DFT results

Compound	Space group	Method	Result
ScHf2Pd3	P4/mmm	DFT-r2SCAN	average partial charge on scandium by Bader partitioning 1.58 e; average partial charge on hafnium by Bader partitioning 1.63 e; average partial charge on palladium by Bader partitioning -1.61 e
Ta8NiSe8	Pnma	DFT-r2SCAN	average partial charge on nickel by Bader partitioning -1.45 e; average partial charge on tantalum by Bader partitioning 1.10 e; average partial charge on selenium by Bader partitioning -0.92 e